Computed values

With LC-ωPBE-D3(BJ)/SMD//B3LYP-D4, we obtain for OH⁻-induced Si-H bond rupture in the Si(CH₃)₃-H cluster of hydrogen-rich SiC or SiCO in water (3 additional explicit water molecules, 1 M etchant, associative mechanism) (remark: this method missed its lab check; the change with temperature is unreliable) a log₁₀(k_TST/s⁻¹) per bond (80 °C, [etchant] = 1 M) of -1.3.

Calculations on a defect pair of an Al-for-Si substitution and an Al-for-Si substitution in 4H-silicon carbide (4H polytype, charge -1, spin 1/2, on the hexagonal site of Si and the hexagonal site of Si, about Cs symmetry, nucleus: Al with 4 C at 1.96 to 2.01 Å, part of the defect, 2.0 Å from the atom with the most spin, mean of 2 alike) with DD-PBE0 on HSE06 geometries yield a ²⁷Al nuclear quadrupole coupling constant (NQCC) of 7.65 MHz and a spin density integrated over the atom's Voronoi cell of 0.028 electrons.

With binary-encounter-Bethe (BEB) theory on G0W0 levels//ωB97X-D3(BJ), we obtain for gaseous Pt(CO)2(NH3) (name: amminedicarbonylplatinum) (remark: not checked against measurements) a 10 eV total electron ionisation (EI) cross-section of 0.788 Å², a 12 eV total electron ionisation (EI) cross-section of 2.04 Å², a 15 eV total electron ionisation (EI) cross-section of 3.74 Å², a 20 eV total electron ionisation (EI) cross-section of 7.10 Å², a 30 eV total electron ionisation (EI) cross-section of 12.1 Å² and a 50 eV total electron ionisation (EI) cross-section of 16.3 Å².

Calculations on the band of the rock of CH3 bonded to In (the higher in wavenumber of 2 such; 2 modes per cell) at the reacting site after the step O-H* + InMe3 → O-InMe2* + CH4 on hydroxylated m-HfO₂(1̄11) with 2.3 terminal and 2.3 bridging OH groups per nm² (in-plane cell area of 1.3 nm²) with r2SCAN+rVV10 (remark: such values missed their lab check in r2SCAN+rVV10; noisy force constants; the product may have lower forms) yield an intensity-weighted band centre (harmonic) of 722 cm^-1 and a harmonic frequency with H replaced by D of 549 cm^-1.